Computed values

We ran r²SCAN on (111) cleavage with Ca replacing Cu atoms at the fracture plane in Cu (copper) in Fm3̄m, #225 (1 Ca per 4 primitive in-plane unit cells (planar density 4.52 × 10¹⁴ cm⁻²), electrically neutral cell, fracture plane between layers initially 2.06 Å apart) (remark: this method missed its lab check) and found that its change in the relaxed work of separation per Ca atom (its segregation energy from the crystal to the new surface, negative if it embrittles) is -2.76 eV and its relative change in the relaxed work of separation (from the pure crystal's) is -63.7 %. When (0001) cleavage with Ca replacing Ru atoms at the fracture plane in Ru (ruthenium) in P6₃/mmc, #194 (1 Ca per 4 primitive in-plane unit cells (planar density 3.95 × 10¹⁴ cm⁻²), electrically neutral cell, fracture plane between layers initially 2.13 Å apart) is calculated with RPBE on rescaled r²SCAN geometries (remark: the same calculation in r2SCAN missed its lab check), the change in the relaxed work of separation per Ca atom (its segregation energy from the crystal to the new surface, negative if it embrittles) is -3.43 eV and the relative change in the relaxed work of separation (from the pure crystal's) is -43.5 %.